Formula	Case	Functional	Remark	Result
B-doped rutile TiO2 with 2 B replacing Ti and 1 O vacancy per 8 formula units	lowest arrangement found, stress-free, space group P1, the ideal rutile cell's axes a ≤ b	PBEsol on r²SCAN+rVV10 geometries	not checked against measurements; the rutile cell is probably only metastable	mean Z*_aa(Ti) 4.96 e; mean Born effective charge Z*_bb of Ti 4.75 e; average Born effective charge of Ti along the c axis 6.72 e; mean Z*_aa(B) 3.13 e; mean Born effective charge Z*_bb of B 2.23 e; average Born effective charge of B along the c axis 2.69 e
anatase cell of 8 TiO2 units in which antimony replaces 1 of the titanium atoms and nitrogen replaces 1 of the oxygen atoms	lowest arrangement found, stress-free, space group Cm, the ideal anatase cell's axes a ≤ b	PBEsol on r²SCAN+rVV10 geometries	not checked against measurements	mean Z*_aa(Ti) 6.17 e; mean Born effective charge Z*_bb of Ti 6.27 e; average Born effective charge of Ti along the c axis 5.63 e; mean Z*_aa(Sb) 5.46 e; mean Born effective charge Z*_bb of Sb 5.70 e; average Born effective charge of Sb along the c axis 5.32 e
anatase modification of TiO2	(112) film at 0% biaxial strain, space group I41/amd, the ideal anatase cell's axes a ≤ b	PBEsol on r²SCAN+rVV10 geometries	not checked against measurements	mean Z*_aa(Ti) 6.56 e; mean Born effective charge Z*_bb of Ti 6.56 e; average Born effective charge of Ti along the c axis 5.73 e; mean Z*_aa(O) -3.28 e; mean Born effective charge Z*_bb of O -3.28 e; average Born effective charge of O along the c axis -2.87 e
(Sc, P) co-doped anatase TiO2 (1 Sc_Ti + 1 P_Ti in 8 f.u.)	lowest arrangement found, stress-free, space group Cm, the ideal anatase cell's axes a ≤ b	PBEsol on r²SCAN+rVV10 geometries	not checked against measurements	mean Z*_aa(Ti) 6.81 e; mean Born effective charge Z*_bb of Ti 5.93 e; average Born effective charge of Ti along the c axis 4.83 e; mean Z*_aa(Sc) 3.48 e; mean Born effective charge Z*_bb of Sc 3.83 e; average Born effective charge of Sc along the c axis 5.20 e
a (100) superlattice of rutile TiO2 and ZrO2	3 and 1 cation planes in turn, stress-free, space group P2, the ideal rutile cell's axes	PBEsol on r²SCAN+rVV10 geometries	not checked against measurements	mean Z*_aa(Ti) 5.81 e; mean Born effective charge Z*_bb of Ti 6.11 e; average Born effective charge of Ti along the c axis 6.94 e; mean Z*_aa(Zr) 6.70 e; mean Born effective charge Z*_bb of Zr 5.93 e; average Born effective charge of Zr along the c axis 6.40 e
Al-substituted anatase TiO2 with 2 Al on the Ti sublattice and 1 vacancy on the O sublattice per 8 f.u.	one quasi-random cell, stress-free, space group P-1, the ideal anatase cell's axes a ≤ b	PBEsol on r²SCAN+rVV10 geometries	not checked against measurements; the anatase cell is partly reconstructed	mean Z*_aa(Ti) 5.11 e; mean Born effective charge Z*_bb of Ti 5.15 e; average Born effective charge of Ti along the c axis 4.96 e; mean Z*_aa(Al) 3.39 e; mean Born effective charge Z*_bb of Al 2.79 e; average Born effective charge of Al along the c axis 3.63 e
Sr2TiO4:Zr (Ruddlesden-Popper structure, 1 Zr in place of Ti per 4 f.u.)	stress-free, space group P4/m, the ideal Ruddlesden-Popper cell's axes a ≤ b	PBEsol on r²SCAN+rVV10 geometries	not checked against measurements	mean Z*_aa(Ti) 6.78 e; mean Born effective charge Z*_bb of Ti 6.78 e; average Born effective charge of Ti along the c axis 5.16 e; mean Z*_aa(O) -2.86 e; mean Born effective charge Z*_bb of O -2.86 e; average Born effective charge of O along the c axis -2.64 e
rutile TiO2 with 1 Ti replaced by Sn in a supercell of 8 formula units	(110) film at 0% biaxial strain, space group C2/m, the ideal rutile cell's axes a ≤ b	PBEsol on r²SCAN+rVV10 geometries	not checked against measurements	mean Z*_aa(Ti) 6.06 e; mean Born effective charge Z*_bb of Ti 6.06 e; average Born effective charge of Ti along the c axis 7.39 e; mean Z*_aa(Sn) 4.74 e; mean Born effective charge Z*_bb of Sn 4.74 e; average Born effective charge of Sn along the c axis 5.22 e